rev-vdW-DF2//r2SCAN+rVV10 run on hydroxylated (101) surface of α-cristobalite SiO2, 4.9 OH nm⁻², all single silanols, reaction O-SiMe2Cl* + O3 → O-SiMeCl(OOOMe)* (oxidant's insertion; following O-H* + SiMe2Cl2 → O-SiMe2Cl* + HCl; the grafted Si is bonded to one O of the surface), surface supercell of 1.63 nm² (remark: not checked against measurements; one determinant describes ozone poorly) finished: activation energy from the adsorbed state = 0.89 eV, apparent activation energy (TS relative to the separated reactants) = 0.82 eV, reverse reaction barrier = 3.37 eV, overall energy barrier (largest rise from any state to a later one) = 0.89 eV